DFT results

## Pd$_3$Zn intermetallic (space group Pm$\bar{3}$m), biaxial ε$_∥$ = +0.75%, (001) plane
HSE12 results
softest optical mode frequency at q = 0 (negative if unstable): 127.2 cm^-1

## TiAl3-type VPt$_3$, uniaxial strain ∥ [110]: +0.75%
HSE06 results
softest optical mode frequency at q = 0 (negative if unstable): 87.69 cm^-1

## chalcopyrite ZnSiN$_2$
PBEsol results
softest optical mode frequency at q = 0 (negative if unstable): 178.8 cm^-1
average κ$_L$ at 300 K: 51.30 W/m-K
lattice thermal conductivity perpendicular to the c axis at 300 K: 50.22 W/m-K
phonon thermal conductivity along the c-axis at 300 K: 53.48 W/m-K
mean κ$_{lat}$ of the monoisotopic crystal at T = 300 K: 53.91 W/m-K

## Pt$_3$Ag$_2$Cu intermetallic (space group P$\bar{3}$m1), uniaxial strain ∥ [11$\bar{2}$0]: -1%
EAM (force field) results
softest optical mode frequency at q = 0 (negative if unstable): 33.86 cm^-1

## GeF$_4$ (space group I$\bar{4}$3m), under an applied pressure of 6 GPa
PBEsol+D3 results
softest optical mode frequency at q = 0 (negative if unstable): 145.2 cm^-1

## ordered In$_{0.5}$Ga$_{0.5}$S$_{0.25}$Se$_{0.75}$ (space group Pm), biaxially strained by -3% in the (001) plane, cell otherwise fixed
HSE06+D3(BJ) results
softest optical mode frequency at q = 0 (negative if unstable): 49.74 cm^-1

## CrB-type YGe, biaxial ε$_∥$ = -1.6%, (001) plane
PET-OMAD-S (machine-learned potential) results
softest optical mode frequency at q = 0 (negative if unstable): 106.2 cm^-1

## MgAgCl3 (space group R-3)
LDA results
softest optical mode frequency at q = 0 (negative if unstable): 33.61 cm^-1
average high-frequency dielectric constant: 3.813
n$_∞$ (orientational average): 1.953
birefringence Δn (n$_e$ − n$_o$): -0.029

## L12 TiCo3 (space group Pm-3m), -3.6% biaxial strain in the (111) plane, other dimensions held
r2SCAN results
remark: doubtful
softest optical mode frequency at q = 0 (negative if unstable): 206.7 cm^-1

## Cu$_3$Sn intermetallic (space group P6$_3$/mmc), biaxial ε$_∥$ = -1.5%, (11$\bar{2}$0) plane
PET-MAD-S 1.6 (machine-learned potential) results
softest optical mode frequency at q = 0 (negative if unstable): 74.32 cm^-1

## BeO (beryllium oxide) (space group P4$_2$/mnm)
r2SCAN results
softest optical mode frequency at q = 0 (negative if unstable): 186.8 cm^-1
average κ$_L$ at 300 K: 189.4 W/m-K
lattice thermal conductivity perpendicular to the c axis at 300 K: 147.4 W/m-K
phonon thermal conductivity along the c-axis at 300 K: 273.5 W/m-K
mean κ$_{lat}$ of the monoisotopic crystal at T = 300 K: 191.1 W/m-K
experiment: BeO (P63mc): thermal conductivity 240 W/(m K) (substrate ceramic), thermal conductivity 209 W/(m K) (311 K); BeO (bromellite, P63mc): thermal conductivity 370 W/(m K) (in the basal plane)

## Li2Ta2SeS3 (space group P3m1)
r2SCAN results
softest optical mode frequency at q = 0 (negative if unstable): 44.43 cm^-1
average high-frequency dielectric constant: 11.17
n$_∞$ (orientational average): 3.342

## Zn$_2$ZrO$_4$ (zinc zirconium oxide) (space group Fd$\bar{3}$m)
PET-MAD-S 1.6 (machine-learned potential) results
softest optical mode frequency at q = 0 (negative if unstable): 115.8 cm^-1
average κ$_L$ at 300 K: 7.717 W/m-K
mean κ$_{lat}$ of the monoisotopic crystal at T = 300 K: 7.797 W/m-K

## BeZnGe$_2$As$_4$ (space group I$\bar{4}$), uniaxial strain ∥ [110]: -0.5%
r2SCAN results
softest optical mode frequency at q = 0 (negative if unstable): 90.36 cm^-1

## HfSTe (space group R$\bar{3}$m)
r²SCAN+D3(BJ) results
softest optical mode frequency at q = 0 (negative if unstable): 17.66 cm^-1

## alpha′-Ga$_2$S$_3$ (space group Cc)
PBEsol results
softest optical mode frequency at q = 0 (negative if unstable): 67.86 cm^-1

## Ga$_2$S$_2$Se (space group Cc), biaxial ε$_∥$ = -1%, (001) plane
PBEsol results
softest optical mode frequency at q = 0 (negative if unstable): 59.80 cm^-1

## PtPdPb intermetallic (space group C2/m)
HSE06 results
softest optical mode frequency at q = 0 (negative if unstable): 53.54 cm^-1

## Sr$_2$Mg$_2$PdPtSi$_4$ (space group C222), biaxial ε$_∥$ = +0.75%, (100) plane
r2SCAN results
softest optical mode frequency at q = 0 (negative if unstable): 77.34 cm^-1

## ordered HgS$_{0.2}$Se$_{0.8}$ (space group I$\bar{4}$m2)
r2SCAN results
softest optical mode frequency at q = 0 (negative if unstable): 12.98 cm^-1

## Pd$_4$S (palladium sulfide) (space group P$\bar{4}$2$_1$c), +2% uniaxial deformation along [110], cell otherwise fixed
r2SCAN results
softest optical mode frequency at q = 0 (negative if unstable): 46.91 cm^-1

## CaMgAgY intermetallic (space group F$\bar{4}$3m), uniaxial strain ∥ [110]: +2.4%
r2SCAN results
softest optical mode frequency at q = 0 (negative if unstable): 60.95 cm^-1

## RbNaCdF$_6$ (rubidium sodium cadmium fluoride) (space group P312), strained +3% in shear between [11$\bar{2}$0] and [0001]
CHGNet 0.3.0 (machine-learned potential) results
softest optical mode frequency at q = 0 (negative if unstable): 19.41 cm^-1

## CuGaSnSe$_4$ (copper gallium tin selenide) (space group I$\bar{4}$)
r2SCAN results
softest optical mode frequency at q = 0 (negative if unstable): 68.36 cm^-1
average κ$_L$ at 300 K: 5.398 W/m-K
lattice thermal conductivity perpendicular to the c axis at 300 K: 4.814 W/m-K
phonon thermal conductivity along the c-axis at 300 K: 6.566 W/m-K
mean κ$_{lat}$ of the monoisotopic crystal at T = 300 K: 5.498 W/m-K